Computed values

crystal, symmetry, system, method, remark, E_surf [J/m2]
CdScInO4 (11-20), R3m, 3.5 Å thick, SevenNet-l3i5 (machine-learned potential), -, 0.75
Al2Cu (110), Immm, 4.5 Å thick, DFT (LDA), doubtful: it includes the strain energy of another functional's geometry, 1.04
AgCuAl2O4 (11-20), P-6m2, 4.4 Å thick, PBE+D4, doubtful: it includes the strain energy of another functional's geometry, 1.68
Cs2FI (11-20), R-3m, 7.2 Å thick, DFT-PBEsol, -, 0.17
niobium phosphide (NbP), I41md, "(110) slab, 8.2 Å thick", PET-MAD-S 1.6 (machine-learned potential), -, 2.22
ZrTiNbN3 (11-20), P3m1, 7.7 Å thick, MACE-MPA-0 (machine-learned potential), -, 2.09
geikielite (magnesium titanate), R-3, "(11-20) slab, 5.1 Å thick", DFT (r2SCAN), doubtful: it includes the strain energy of another functional's geometry, 1.38
NaMnF4 (001), P21/c, 8.4 Å thick, MACE-MPA-0 (machine-learned potential), -, 0.41
Ta2NbC3 (010), Immm, 4.5 Å thick, PET-OMAD-S (machine-learned potential), -, 1.74
TiVSi4 (001), P2/c, 5.8 Å thick, DFT (LDA), -, 2.33
MgZnO2 (010), Cm, 6.6 Å thick, DFT (LDA), -, 1.62
Ga5AlN6, P31m, "(10-10) surface, 14.4 Å film", DFT-PBE, -, 1.65
GaAl2SbAs2 (100), I-4m2, 8.4 Å thick, DFT-PBE, -, 0.57
RuFe (110), Pm-3m, 10.5 Å thick, MACE-MPA-0 (machine-learned potential), -, 2.22
GaAlSb2 (11-20), R3m, 6.6 Å thick, RPBE, doubtful: it includes the strain energy of another functional's geometry, 0.43
HfO2, P42/nmc, "(100) surface, 21.6 Å film", DFT-PBE, -, 0.90
delta′-niobium nitride (11-20), P63/mmc, 7.5 Å thick, PET-OMat-S (machine-learned potential), -, 2.26
SrAg2 (110), Imma, 6.2 Å thick, DFT-PBE, -, 0.68
BiSbSeTe2 (010), Cm, 8.5 Å thick, DFT-PBE, -, 0.23
LiAg2 (0001), P-3m1, 6.8 Å thick, DFT-PBE, -, 0.56
TiNbO4 (010), Cmmm, 10.1 Å thick, PBE+U, doubtful: it includes the strain energy of another functional's geometry, 0.68
Fe3Co2Ni, Cmmm, "(010) surface, 5.8 Å film", MACE-MPA-0 (machine-learned potential), -, 2.26
VMoGe4, P21/m, "(010) surface, 3.4 Å film", PET-OMat-S (machine-learned potential), -, 1.41
YFe2Si2 (100), I4/mmm, 5.9 Å thick, SevenNet-l3i5 (machine-learned potential), -, 1.97
In3PAsSb, P3m1, "(11-20) surface, 4.4 Å film", DFT-PBEsol, -, 0.41
MgCdZnO3, P3m1, "(11-20) surface, 7.7 Å film", DFT-PBEsol, -, 1.56
MnFeTe2 (10-10), P-3m1, 14.1 Å thick, DFT (LDA), doubtful: it includes the strain energy of another functional's geometry, 0.91
FeSi-type RhSn (001), -, 5.1 Å thick, DFT (LDA), -, 1.25
YScAlN3 (11-20), P3m1, 9.5 Å thick, DFT-PBEsol, doubtful: it includes the strain energy of another functional's geometry, 2.16
Pb5S4Se, Immm, "(100) surface, 6.4 Å film", PET-OMAD-S (machine-learned potential), -, 0.66
AuSn3 (110), P4/mmm, 4.2 Å thick, PET-MAD-S 1.6 (machine-learned potential), -, 0.51
Zn2C, P42/mnm, "(001) surface, 4.9 Å film", PBEsol+D3(BJ), doubtful: it includes the strain energy of another functional's geometry, 2.24